DFT results

transition-state theory on HSE06-D3(BJ)//r2SCAN+rVV10 predicts that the reaction Si-H* + Hf(NEtMe)4 → Si-Hf(NEtMe)3* + HNEtMe (Hf(NEtMe)4 = tetrakis(ethylmethylamido)hafnium) on Si(100)-(2×1), with one OH and one H on each dimer, and every OH on the same side of the row (1.18 nm² cell, gas at 10 Pa) (remark: r2SCAN+rVV10 missed its lab check on sticking probabilities; crowded by its periodic images; with estimated vibrations) has a lg(k/s⁻¹) for the reaction starting from the adsorbed state, 250 °C of 4.0. transition-state theory on rev-vdW-DF2//r2SCAN+rVV10 predicts that the reaction Si2Cl6 → Si2Cl5* + Cl* at a full inhibitor layer of butanethiol (bound by BuSH → C4H9S* + ½ H2; 6.1 per nm²), less one molecule per cell, on bare W(110) (1.48 nm² cell, gas at 10 Pa) (remark: not checked against measurements; from a constrained structure, not a true saddle; the inhibitors move aside, over an unknown barrier; the reference layer relaxed to a lower form; with estimated vibrations) has a lg(k/s⁻¹) for the reaction starting from the adsorbed state, 400 °C of -4.4. transition-state theory on ωB97M-V//r2SCAN+rVV10 gives the reaction Mo(PhEt)(PhEt·H)* + H2 → MoH(PhEt)(PhEt·H)* + H* (with that H on an atom that held the fragment) on methylated amorphous SiO2 (a model of SiOCH), with 2.8 Si-CH3 and 1.4 OH per nm², carrying the product of O-H* + Mo(PhEt)2 → O-Mo(PhEt)(PhEt·H)* (1.45 nm² cell, gas at 10 Pa) (remark: not checked against measurements; a lower path may exist; one patch of a glass that a learned potential made; the precursor's own reaction is doubtful; the slab may have a lower form; with estimated vibrations) a lg(k/s⁻¹) for the reaction starting from the adsorbed state, 250 °C of -2.8. transition-state theory on optB88-vdW//r2SCAN+rVV10 gives the reaction Mo(NtBu)2(NMe2)* + H2 → MoH(NtBu)(NHtBu)(NMe2)* on Cu2O(100) with 5.6 bridging OH per nm² (a model of copper's native oxide), carrying the product of O-H* + Mo(NtBu)2(NMe2)2 → O-Mo(NtBu)2(NMe2)* + HNMe2 (supercell area 1.43 nm², p$_{gas}$ = 10 Pa) (remark: not checked against measurements; a higher saddle may lie on the way; with estimated vibrations) a lg(k/s⁻¹) for the reaction starting from the adsorbed state, 250 °C of 2.4. transition-state theory on rev-vdW-DF2//r2SCAN+rVV10 predicts that the reaction [C4H9O3P]* + MoCl5 → Cl* + [C4H9O3P]MoCl4* at a full inhibitor layer of butylphosphonic acid (bound by BuPO3H2 → PC4H10O3* + H*; 2.8 per nm²), less one molecule per cell, on wz-CoO(0001) with 5.7 bridging OH nm⁻², as a model of the native oxide on cobalt (supercell area 1.40 nm², p$_{gas}$ = 10 Pa) (remark: not checked against measurements; a lower path may exist; from a constrained structure, not a true saddle; its electronic state is in doubt; the reference layer relaxed to a lower form; the top may be a constrained point on the way into the layer; this method nearly closes the oxide's gap; with estimated vibrations) has a lg(k/s⁻¹) for the reaction starting from the adsorbed state, 400 °C of 5.0. transition-state theory on ωB97M-V//r2SCAN+rVV10 gives the reaction O-H* + Y(MeCp)3 → O-Y(MeCp)2* + MeCpH (Y(MeCp)3 = tris(methylcyclopentadienyl)yttrium) at a full inhibitor layer of aniline (bound by aniline + OH* → C6H6N* + H2O; 4.2 per nm²), less one molecule per cell, on amorphous HfO$_2$ with 6.7 OH per 100 Å² of surface (supercell area 1.19 nm², p$_{gas}$ = 10 Pa) (remark: not checked against measurements; a surface atom is drawn up, over an unknown barrier; an unconfirmed saddle; one patch of a glass that a learned potential made; with estimated vibrations) a lg(k/s⁻¹) for the reaction starting from the adsorbed state, 250 °C of -12.3. transition-state theory on optB88-vdW//r2SCAN+rVV10 predicts that the reaction Ru(tmm)(CO)3 → Ru(tmm)(CO)2* + CO (Ru(tmm)(CO)3 = tricarbonyl(trimethylenemethane)ruthenium) at a full inhibitor layer of (dimethylamino)trimethylsilane (bound by SiMe3(NMe2) + H* → SiC3H9* + C2H7N; 2.3 per nm²) on hydroxylated rutile SnO$_2$ (110) slab with 4.7 terminal OH/nm² and 4.7 bridging OH/nm² (supercell area 1.29 nm², p$_{gas}$ = 10 Pa) (remark: not checked against measurements; from a constrained structure, not a true saddle; sensitive to the slab's thickness; with estimated vibrations) has a lg(k/s⁻¹) for the reaction starting from the adsorbed state, 250 °C of -26.9. transition-state theory on optB88-vdW//r2SCAN+rVV10 gives the reaction [C3H2N2]H* + Ru(EtCp)2 → [C3H2N2]Ru(EtCp)* + EtCpH (Ru(EtCp)2 = bis(ethylcyclopentadienyl)ruthenium) at a full inhibitor layer of imidazole (bound by imidazole → C3H3N2* + ½ H2; 6.1 per nm²) on clean Cu(111) surface (supercell area 1.48 nm², p$_{gas}$ = 10 Pa) (remark: not checked against measurements; from a constrained structure, not a true saddle; with estimated vibrations) a lg(k/s⁻¹) for the reaction starting from the adsorbed state, 250 °C of -32.8. transition-state theory on optB88-vdW//r2SCAN+rVV10 gives the reaction [C8H17S]* + Ru(tmm)(CO)3 → [C8H17S]Ru(tmm)(CO)2* + CO (Ru(tmm)(CO)3 = tricarbonyl(trimethylenemethane)ruthenium) at a full inhibitor layer of 1-octanethiol (bound by OctSH → C8H17S* + ½ H2; 5.7 per nm²), less one molecule per cell, on clean Ru(0001) surface (supercell area 1.57 nm², p$_{gas}$ = 10 Pa) (remark: not checked against measurements; from a constrained structure, not a true saddle; the reference layer relaxed to a lower form; the top may be a constrained point on the way into the layer; with estimated vibrations) a lg(k/s⁻¹) for the reaction starting from the adsorbed state, 250 °C of -1.0. transition-state theory on rev-vdW-DF2//r2SCAN+rVV10 gives the reaction MoO2Br2 → MoO2Br* + Br* at a full inhibitor layer of butanethiol (bound by BuSH → C4H9S* + ½ H2; 5.6 per nm²) on bare TiN(100) slab (supercell area 1.78 nm², p$_{gas}$ = 10 Pa) (remark: not checked against measurements; from a constrained structure, not a true saddle; other bonds change too; the inhibitors move aside, over an unknown barrier; the reference layer relaxed to a lower form; the top is only an upper limit; the top may be a constrained point on the way into the layer; with estimated vibrations) a lg(k/s⁻¹) for the reaction starting from the adsorbed state, 400 °C of -0.4, a lg(k$_{rev}$/s⁻¹), T = 400 °C of -2.4 and a lg of the reactive collision probability at the surface at 400 °C of -16.0. transition-state theory on optB88-vdW//r2SCAN+rVV10 gives the reaction Mo(CO)6 → Mo(CO)5* + CO at a full inhibitor layer of octylphosphonic acid (bound by OctPO3H2 → OctPO3H2*; 4.5 per nm²), less one molecule per cell, on amorphous Al$_2$O$_3$ with 7.2 OH per 100 Å² of surface (supercell area 1.11 nm², p$_{gas}$ = 10 Pa) (remark: not checked against measurements; a higher saddle may lie on the way; an unconfirmed saddle; one patch of a glass that a learned potential made; the reference layer relaxed to a lower form; the slab has a lower form; with estimated vibrations) a lg(k/s⁻¹) for the reaction starting from the adsorbed state, 250 °C of -10.8. transition-state theory on HSE06-D3(BJ)//r2SCAN+rVV10 predicts that the reaction Si-H* + MoO2Cl2 → Si-Cl* + MoHO2Cl on hydrogen-passivated Si$_{0.5}$Ge$_{0.5}$(100)-(2×1) surface with a single H on every dimer atom (supercell area 1.22 nm², p$_{gas}$ = 10 Pa) (remark: r2SCAN+rVV10 missed its lab check on sticking probabilities; one random arrangement of the alloy; with estimated vibrations) has a lg(k/s⁻¹) for the reaction starting from the adsorbed state, 250 °C of 3.6.